{"compound": "elementary step CH3CH* → CH3C* + H* on the Si-terminated (011) surface of PtSi (axes b < a < c)", "method": "harmonic transition-state theory on optB88-vdW//rev-vdW-DF2", "remark": "the same calculation in rev-vdW-DF2 missed its lab check on barriers", "log10 of the forward rate constant in s⁻¹ (200 °C)": -2.5, "log10 of the forward rate constant in s⁻¹ (300 °C)": 0.3, "log10 of the forward rate constant in s⁻¹ (400 °C)": 2.2}